Calculated properties

r2SCAN meta-GGA gives an Au substitutional on Si in beta-Si3N4 (space group #176) (defect charge of -3) (remark: such values missed their lab check) a N 1s XPS binding energy shift from the pristine host (initial-state approximation, one atom 3.4 Å away from the defect center) of -1.40 eV.
r2SCAN + one-dimensional multiphonon theory with HSE06 coupling predicts that a substitutional Au impurity neighboring a substitutional N impurity in Si (μ_tot(q = 0) = 2 μB, μ_tot(q = -1) = 1 μB) (remark: the spin is unsure; from an extrapolated curve; other routes probably dominate; such values missed their lab check badly, and real capture can be far faster) has a direct multiphonon hole capture cross-section at 300 K, charge state -1 of 1.4e-17 cm².
rev-vdW-DF2 gives CHOH adsorbed on Ru(0001) precovered with 2.0 CH2CHCHCH2 per nm² (1.02 nm² cell) (remark: an adsorbed state may be short-lived) a q_ads (Bader) of -0.47 e, a work-function difference between the surface with and without the adsorbate of -0.14 eV and an upper end of the adsorbate's harmonic vibrational spectrum of 3469 cm⁻¹.
r2SCAN meta-GGA predicts that the Ti-on-Ru substitutional defect at a CsCl-type RuAl Σ5 (210)[001] symmetric tilt CSL boundary (boundary loaded with 2.51 solute atoms per nm²) (remark: the solute changed the boundary's structure) has a minimum Ti-Ru distance of 2.55 angstrom, a minimum Ti-Al distance of 2.77 angstrom, a shortest Ti–Ti interatomic distance of 2.98 angstrom and an increase in normal expansion over the pure, solute-free grain boundary of 0.01 angstrom.
r2SCAN+rVV10 gives an unsupported (111) thin film of fluorite-structured CeO2 (Fm-3m) with 5 cation layers (O → 2 F substitution, 3 per 51 Å² on each side) (remark: not checked against measurements; the k-mesh can miss a band edge) a VBM depth below the mean vacuum level of the two faces of 7.72 eV, an electron affinity χ (two-surface average) of 6.05 eV and a calculated bandgap energy (counting any surface states) of 1.7 eV.
G0W0@ωB97X-D3(BJ)//ωB97X-D3(BJ) gives gaseous InMe2(NH2) (name: amidodimethylindium) a binding energy of occupied level 1, counted from the highest, with levels of like energy grouped of 8.9 eV.
HISS gives P on Si's site next to a vacancy of Si in 4H-SiC (space group P63mc) (on the hexagonal site of Si and the quasi-cubic site of Si, net spin 3 μB at charge 0 and 2 μB at charge -1, in a metastable form at charge 0) (remark: from an extrapolated curve; such barriers missed their lab check, and real ones can be far lower) a hole capture barrier E_b (classical, CCD, initial charge state q = -1) of 2.11 eV.
PBEsol on r2SCAN geometries gives Ga on N's site in V2N (space group P-31m) (the lowest of the inequivalent sites, rich limits set by the pure elements or spontaneous vacancies, ignoring other compounds) (remark: not checked against measurements) a heat of solution of bulk gallium at the V-rich limit of 3.68 eV and a heat of solution of bulk gallium at the N-rich limit of 7.05 eV.
r2SCAN meta-GGA predicts that an O atom (bonded to 4 Zn at 1.93 to 2.03 Å) in Ga-Zn-O in the amorphous phase (Ga:Zn at. ratio 1:2) (defect-free quenched configuration #5) (remark: such values missed their lab check; a learned potential made the glass) has a ¹⁷O quadrupole coupling constant (C_Q) of 1.78 MHz and an electric field gradient asymmetry parameter of 0.30.
r2SCAN+rVV10 predicts that the polar Pca2₁ phase of Hf0.5Zr0.5O2 with 12.5 cat.% Sc and compensating vacancies on 3.12% of O sites ((111) film with ε_xx = ε_yy = 0% in the film plane, one Hf14Zr14Sc4O62 SQS supercell, homogeneous reversal via space group Pbcm, O atoms traversing the cation planes) (remark: not checked against measurements) has a switching barrier E_b of 178.4 meV per formula unit, an energy of the polarization-reversed state with respect to the starting state, for a fixed dopant arrangement of 15.2 meV per formula unit, a ferroelectric polarization P_s along c, half of the total reversal 2P_s of 73.0 μC cm⁻² and an OOP spontaneous polarization of 42.4 μC cm⁻².
HSE06 on r2SCAN geometries predicts that an O atom (bonded to 2 In and 1 Ga; 3.26 Å from the defect) at an O vacancy holding one H (charge +1; as H on metal; the missing O was bonded to 3 In; nearest metals In at 2.0 Å, In at 2.5 Å, In at 3.2 Å, In at 3.3 Å and Ga at 3.5 Å) in a-In–Ga–Zn–O with cation ratio In:Ga:Zn = 3:2:1 (remark: such values missed their lab check; a learned potential made the glass; the sign means little, as η is near 1) has a ¹⁷O quadrupole coupling constant (C_Q) of 5.33 MHz.
r2SCAN meta-GGA predicts that an Au atom inserted into amorphous Hf41Si11N48 (relaxed from the largest voids, site-averaged) (remark: this method missed its lab check; a learned potential made the glass; single hops understate the barrier to diffusion) has an energy barrier of the most facile single hop of 1.54 eV and a solution energy at the saddle point of the lowest-barrier hop, relative to bulk Au of 1.52 eV.